Crystal; System; Functional; Remark; Change in adsorbate binding energy from the clean surface (positive = weakened, negative = strengthened) [eV]
CH2OH_ad on the ruthenium (0001) facet already bearing Cp ligands at a surface density of 1.9 nm⁻²; simulation cell of 1.59 nm² in the surface plane; RPBE//rev-vdW-DF2; "the same calculation in rev-vdW-DF2 missed its lab check on clean surfaces; the clean surface's cell may differ in width"; 0.29